DFT results

According to r2SCAN+rVV10, a Pca2_1 HfO2 (011) slab in vacuum (8 cation layers) (c as the polar axis, negative surface decorated with H⁺ and positive surface with OH⁻, 3 of each per 1×2 cell of area 74 Å²) (remark: not checked against measurements; it may have no barrier to the lower form; only metastable) has a mean M–(μ_2-O) bond distance on the face with negative bound charge of 2.02 Å, a mean QTAIM charge of O coordinated by 2 cations at the negative-polarization surface of -1.32 e, a mean M–(μ_3-O) bond distance on the face with negative bound charge of 2.10 Å, a mean QTAIM charge of O coordinated by 3 cations at the negative-polarization surface of -1.31 e, a mean metal–OH distance for OH bonded to 1 metal atom at the negative polar face of 2.00 Å and an average net Bader charge of 1-fold cation-coordinated OH at the negative polar surface of -0.67 e. At the r2SCAN+rVV10 level, a Pca2_1 Hf0.5Zr0.5O2 (011) slab in vacuum (8 cation layers) (polar axis c, Hf and Zr in alternate planes, with 1 × (O replaced by N on the positive face and H⁺ added on the negative face) per 37 Å² cell) (remark: not checked against measurements) shows an average bond length of 2-fold coordinated O at the positive polar surface of 2.00 Å, an average net atomic charge (Bader) of oxygen with 2 cation neighbors at the polarization's positive face of -1.27 e, an average bond length of 3-fold coordinated O at the positive polar surface of 2.13 Å and an average net atomic charge (Bader) of oxygen with 3 cation neighbors at the polarization's positive face of -1.32 e.